Simulation summary

Task: estimate the ωB97M-V//r2SCAN+rVV10 result for the reaction O-TiCl3* + H2O → O-TiCl2(OH)* + HCl (co-reactant's ligand exchange; following O-H* + TiCl4 → O-TiCl3* + HCl; the grafted Ti is bonded to one O and one OH of the surface) on amorphous InGaZnO₄ with an areal OH density of 6.9 groups/nm² (lateral cell area of 1.16 nm²) (remark: r2SCAN+rVV10 missed its lab check on barriers; one patch of a glass that a learned potential made).
Answer: activation barrier from the adsorbed state 0.63 eV, ETS − E(separated reactants) -0.19 eV, ΔE‡_rev (adsorbed products) 0.19 eV and maximum uphill energy along the full pathway through desorption, from any state to any later one 0.79 eV

Task: estimate the HSE06 hybrid DFT result for interstitial H near the interface of amorphous Al2O3 on amorphous In3GaZn2O8 (0.5 Å into the amorphous Al2O3 from interface 2, bonded to 1 O at charge +1, bonded to 1 In + 1 Zn at charge -1) (remark: one site in one model; one charge is only metastable; its depth differs with its charge; this method missed its lab check; includes rebonding).
Answer: E − EV of amorphous In₃GaZn₂O₈ for the vertical 0 → +1 transition 0.14 eV, E(q = +1, geometry of q = 0) − E(q = +1, relaxed geometry) 5.74 eV and mass-weighted displacement ΔQ between charge states +1 and 0 14.6 amu^½ Å